Rh$_5$NbScZr$_5$ (P1), dopants on nearby sites / MACE-MPA-0 (machine-learned potential) / E$_{int}$ of the pair (< 0 for attraction) -0.105 eV
Co3CuAu5In6 (Cm), far pair / MACE-MPA-0 (machine-learned potential) / E$_{int}$ of the pair (< 0 for attraction) 0.023 eV
Mg2Hg3Zn2SbTe6 (P1), far pair / HSE06 (remark: doubtful: it includes the strain energy of another functional's geometry) / E$_{int}$ of the pair (< 0 for attraction) 0.376 eV
ordered Mg$_{4.5}$Cd$_{0.5}$Au$_3$ (P$\bar{6}$), dopants on nearby sites / HSE12s (remark: doubtful: it includes the strain energy of another functional's geometry) / E$_{int}$ of the pair (< 0 for attraction) 0.074 eV